First-principles data

formula, symmetry, case, theory, density of states within about 0.4 eV of the Fermi level [states/eV per atom]
Cu3Si, "C2/m, #12", "Zn_Si defect, 1-in-8 replacement", LDA, 0.295
Ru2RhCoAl4, "R-3m, #166", -, LDA, 0.562
Ru2Al3, "I4/mmm, #139", "Cu_Al defect (next to 6 Al and 8 Ru), 1-in-15 replacement", r2SCAN+rVV10, 0.332
Ta2WRu9, "P4/mmm, #123", -, r2SCAN, 1.007
La3PdAl3Si2, "P31m, #157", -, r2SCAN, 0.457
Cu3SbSe4, "I-42m, #121", -, r2SCAN, 0.334
V5B2P, "I4/mcm, #140", -, vdW-DF-cx, 0.365
NbS2, "P-6m2, #187", -, rVV10, 0.738